formula  symmetry  functional  VB1–VB2 splitting [eV]
Pb3SnTe4  P4/mmm  r2SCAN+rVV10  0.42
ordered CsI₀.₂₅Br₀.₇₅  Cmmm, orthorhombic  r2SCAN+rVV10  0.02
natisite-type Li₂TiGeO₅  -  r2SCAN  0.57
InTiTaO6  P-31c  r2SCAN  0.00
Er₂O₂(CN₂)  P-3m1, trigonal  r2SCAN  0.00
K₃TiBr₇  Cm, monoclinic  r2SCAN+rVV10  0.39
delafossite silver indium oxide  R-3m, rhombohedral  r2SCAN  0.56
Ba₂Al₂S₅  C2/c, monoclinic  r2SCAN+rVV10  0.00
praseodymium bromide  P6₃/m, hexagonal  r2SCAN+rVV10  0.00
C₇H₆ClNS  P-1, triclinic  r2SCAN+rVV10  0.03
ordered WSe₁.₅S₀.₅  P-6m2, hexagonal  r2SCAN+rVV10  0.00
LaCuSnS₃  P2₁/m, monoclinic  r2SCAN  0.04